Computed values

compound & symmetry & system & method & remark & result \\
\hline
SiO2(101) (α-cristobalite, 4.9 single silanols/nm²) & - & band of the Mo-O stretch of O bonded to Mo and Si (mixed with the Si-O stretch of O bonded to Mo and Si; one mode per cell) at the reacting site before the step O-MoCl4* + AlEt3 → O-MoEtCl3* + AlEt2Cl (earlier: MoCl5 binds at O-H and loses Cl as HCl), 1.6 nm² cell & PBEsol & such values missed their lab check in r2SCAN+rVV10 & harm. freq. 949 1/cm \\
monoclinic HfO2 & P21/c & Si_Hf-Si_Hf, net spin 1 μB at charge -1 and 0 μB at charge -2 & DD-r2SCAN & one charge is never the lowest (negative U); such barriers missed their lab check, and real ones can be far lower & electron capture barrier Eb (classical, CCD, initial charge state q = -1) 0.00 eV; non-radiative electron-capture barrier by Marcus theory, starting from charge state -1 0.00 eV \\